Computed values

1. TaNbCo6 (P4/mmm), at 8 GPa: r2SCAN average DOS within approximately ±0.2 eV of the Fermi level 0.833 states/eV per atom
2. MnFePt2 (I-4m2): r2SCAN (remark: not the ground state) average DOS within approximately ±0.2 eV of the Fermi level 0.438 states/eV per atom, average Fermi velocity 4.847 10⁵ m/s, spin polarisation of the electronic states near the Fermi level -30.04 %, largest local spin magnetic moment μ_spin 3.948 μB
3. CuSbF4 (Cmmm): PBEsol (remark: doubtful) average DOS within approximately ±0.2 eV of the Fermi level 0.371 states/eV per atom
4. rock-salt TiN (Fm-3m): r2SCAN average DOS within approximately ±0.2 eV of the Fermi level 0.413 states/eV per atom, average Fermi velocity 7.246 10⁵ m/s
5. hcp Hf (P63/mmc): PBEsol average DOS within approximately ±0.2 eV of the Fermi level 0.814 states/eV per atom, average Fermi velocity 3.785 10⁵ m/s
6. AlCu (Pm-3m), at 4 GPa: PBE average DOS within approximately ±0.2 eV of the Fermi level 0.325 states/eV per atom
7. γ-TiCu: LDA average DOS within approximately ±0.2 eV of the Fermi level 0.579 states/eV per atom, average Fermi velocity 4.126 10⁵ m/s
8. MoP (P-6m2): r2SCAN average DOS within approximately ±0.2 eV of the Fermi level 0.380 states/eV per atom, average Fermi velocity 6.281 10⁵ m/s